Calculated properties

| Formula | Space group | Case | Functional | Remark | Shortest Se–Hf separation, defect charge -2 [angstrom] | Distance of the Se atom from the lattice site, charge -2 [angstrom] | Shortest Se–Hf separation, defect charge -3 [angstrom] | Distance of the Se atom from the lattice site, charge -3 [angstrom] | Shortest Se–Hf separation, defect charge -4 [angstrom] | Distance of the Se atom from the lattice site, charge -4 [angstrom] |
|---|---|---|---|---|---|---|---|---|---|---|
| HfO2 | Pca21 | Se on O's site, on the 4a site with 3 Hf + 1 O neighbours at a mean 2.21 Å | DFT-HSE06 | this charge state isn't settled | 2.43 | 0.42 | 2.49 | 0.46 | 2.48 | 0.44 |